Computed values

Within transition-state theory on optB88-vdW//r2SCAN+rVV10 (no better than guessing on published processes), the initial uptake of tetrakis(tert-butoxo)hafnium with no inhibitor on adsorbate-free Cu(111) paired with hydroxylated monoclinic-phase ZrO2(-111) bearing 4.5 bridging OH per square nanometre (precursor at 10 Pa) (remark: r2SCAN+rVV10 missed its lab check on sticking probabilities; first steps on ideal surfaces, not a film's selectivity; the limits are for a further step that takes 1 s or no time; this approach missed its lab check on selectivity) is found to have a lower limit of log10 of the uptake rate on Cu(111) over that on ZrO2 (250 °C) of -4.0, a lower limit of log10 of the uptake rate on Cu(111) over that on ZrO2 (350 °C) of -6.5, a upper limit of log10 of the uptake rate on Cu(111) over that on ZrO2 (250 °C) of -1.0 and a upper limit of log10 of the uptake rate on Cu(111) over that on ZrO2 (350 °C) of -2.1.